Computed values

| compound | case | method | remark | NQCC C_Q for ¹⁷O [MHz] |
|---|---|---|---|---|
| InGaZnO₄ (amorphous) | O atom (bonded to 1 In, 1 Ga and 1 Zn; 2.42 Å from the defect) at interstitial H (charge -1; as a hydroxyl; nearest metals Zn at 2.6 Å, Zn at 2.7 Å, In at 2.7 Å, In at 2.9 Å and Zn at 3.4 Å) | LAK on r2SCAN geometries | such values missed their lab check; a learned potential made the glass; it may ionize in a larger cell; metals trap two of the electrons, and in HSE06 such forms are almost never as stable as charge +1; the sign means little, as η is near 1 | 3.70 |